With DFT-r2SCAN, we obtain for Zr3Ti on top of a-HfO2 (remark: a learned potential made the glass) a workfunction of the detached gate metal of 3.488 eV and a work of separation W_sep without relaxation of 3.750 J/m².

Calculations on crystalline Ta3Lu on top of a-Al2O3, interfacial oxygen 7 nm⁻² with DFT-r2SCAN (remark: a learned potential made the glass) yield a workfunction of the detached gate metal of 3.454 eV and a work of separation W_sep without relaxation of 2.683 J/m².

Calculations on crystalline Nb3TiC4 on amorphous HfO2 with 4.5 O/nm² between them with DFT-r2SCAN (remark: a learned potential made the glass) yield a workfunction of the detached gate metal of 5.217 eV.

Calculations on crystalline Zr3Tc on amorphous Al2O3 with 4.5 O/nm² between them with DFT-r2SCAN (remark: a learned potential made the glass) yield a workfunction of the detached gate metal of 3.379 eV and a work of separation W_sep without relaxation of 3.033 J/m².

Calculations on Al3Zr on top of a-ZrO2 with DFT-r2SCAN (remark: a learned potential made the glass) yield a workfunction of the detached gate metal of 3.966 eV and a work of separation W_sep without relaxation of 2.151 J/m².

With DFT-r2SCAN, we obtain for crystalline NbTaN2 on top of a-HfO2, interfacial oxygen 4.5 nm⁻² (remark: a learned potential made the glass) a workfunction of the detached gate metal of 6.368 eV.

With DFT-r2SCAN, we obtain for crystalline RuTc on amorphous HfSiO4 (remark: a learned potential made the glass) a workfunction of the detached gate metal of 4.781 eV and a work of separation W_sep without relaxation of 1.196 J/m².

With DFT-r2SCAN, we obtain for crystalline TaC on top of a-HfO2, interfacial oxygen 2 nm⁻² (remark: a learned potential made the glass) a workfunction of the detached gate metal of 5.495 eV and a work of separation W_sep without relaxation of 4.054 J/m².

Calculations on crystalline Ti3Os on top of a-HfO2, interfacial oxygen 4.5 nm⁻² with DFT-r2SCAN (remark: a learned potential made the glass) yield a workfunction of the detached gate metal of 4.224 eV and a work of separation W_sep without relaxation of 4.007 J/m².

Calculations on crystalline NbZrN2 on top of a-ZrO2 with DFT-r2SCAN (remark: a learned potential made the glass) yield a workfunction of the detached gate metal of 2.585 eV and a work of separation W_sep without relaxation of 2.544 J/m².

With DFT-r2SCAN, we obtain for crystalline Hf3MoN4 on amorphous Al2O3 with 4.5 O/nm² between them (remark: a learned potential made the glass) a workfunction of the detached gate metal of 5.467 eV.

With DFT-r2SCAN, we obtain for largely disordered Be3Ta on top of a-HfO2, interfacial oxygen 4.5 nm⁻² (remark: a learned potential made the glass) a workfunction of the detached gate metal of 4.145 eV.

With DFT-r2SCAN, we obtain for CdIr on top of a-HfSiO4 (remark: a learned potential made the glass) a workfunction of the detached gate metal of 3.857 eV and a work of separation W_sep without relaxation of 0.636 J/m².

Calculations on Re3W on amorphous Al2O3 with DFT-r2SCAN (remark: a learned potential made the glass) yield a workfunction of the detached gate metal of 4.378 eV and a work of separation W_sep without relaxation of 2.136 J/m².

Calculations on Nb3Al on top of a-HfSiO4 with DFT-r2SCAN (remark: a learned potential made the glass) yield a workfunction of the detached gate metal of 3.886 eV and a work of separation W_sep without relaxation of 1.270 J/m².

Calculations on crystalline Mo3ZrN4 on top of a-HfO2, interfacial oxygen 4.5 nm⁻² with DFT-r2SCAN (remark: a learned potential made the glass) yield a workfunction of the detached gate metal of 5.720 eV.

With DFT-r2SCAN, we obtain for crystalline IrTa on amorphous ZrO2 with 2 O/nm² between them (remark: a learned potential made the glass) a workfunction of the detached gate metal of 4.769 eV and a work of separation W_sep without relaxation of 3.728 J/m².

Calculations on crystalline TaZrN2 on top of a-ZrO2, interfacial oxygen 4.5 nm⁻² with DFT-r2SCAN (remark: a learned potential made the glass) yield a workfunction of the detached gate metal of 5.805 eV.

With DFT-r2SCAN, we obtain for crystalline Mo3HfN4 on top of a-Al2O3, interfacial oxygen 4.5 nm⁻² (remark: a learned potential made the glass) a workfunction of the detached gate metal of 5.682 eV.

With DFT-r2SCAN, we obtain for MoNi on top of a-ZrO2 (remark: a learned potential made the glass) a workfunction of the detached gate metal of 4.280 eV and a work of separation W_sep without relaxation of 2.533 J/m².

Calculations on crystalline WZn on top of a-ZrO2, interfacial oxygen 2 nm⁻² with DFT-r2SCAN (remark: a learned potential made the glass) yield a workfunction of the detached gate metal of 4.701 eV and a work of separation W_sep without relaxation of 2.540 J/m².

With DFT-r2SCAN, we obtain for crystalline Mo on amorphous HfO2 (remark: a learned potential made the glass) a workfunction of the detached gate metal of 4.636 eV and a work of separation W_sep without relaxation of 2.299 J/m².

Calculations on crystalline Ti on amorphous ZrO2 with 4.5 O/nm² between them with DFT-r2SCAN (remark: a learned potential made the glass) yield a workfunction of the detached gate metal of 4.136 eV and a work of separation W_sep without relaxation of 4.499 J/m².

With DFT-r2SCAN, we obtain for Ag3Si on top of a-ZrO2 (remark: a learned potential made the glass) a workfunction of the detached gate metal of 4.366 eV and a work of separation W_sep without relaxation of 0.871 J/m².